First-principles data

Formula	Space group	System	Functional	Local spin population from Voronoi analysis [electrons]
diamond cubic Si	Fd-3m	In on Si's site next to interstitial Fe, charge +1, spin 2, about Cs symmetry, nucleus: Si with 4 Si at 2.35 to 2.40 Å and 1 Fe at 2.74 Å, 2.74 Å from the atom with the most spin, mean of 2 alike	r²SCAN on HSE06 geometries	0.024
beta-Si<sub>3</sub>N<sub>4</sub>	P6<sub>3</sub>/m	germanium substituting for silicon neighboring the silicon vacancy, charge -1, spin 1/2, about C1 symmetry, nucleus: Si with 4 N at 1.69 to 1.75 Å, 1.69 Å from the atom with the most spin	DD-PBE0 on HSE06 geometries	0.000
m-HfO<sub>2</sub>	-	chromium substituting for hafnium, charge 0, spin 1, about C1 symmetry, nucleus: Cr with 6 O at 1.80 to 2.28 Å, part of the defect and with the most spin	DD-PBE0 on HSE06 geometries	2.056
4H-SiC	-	phosphorus substituting for silicon neighboring the nitrogen interstitial, 4H polytype, charge +1, spin 1/2, on the quasi-cubic site of Si, about C1 symmetry, nucleus: Si with 4 C at 1.82 to 1.89 Å, 1.82 Å from the atom with the most spin	PBEsol on HSE06 geometries	0.009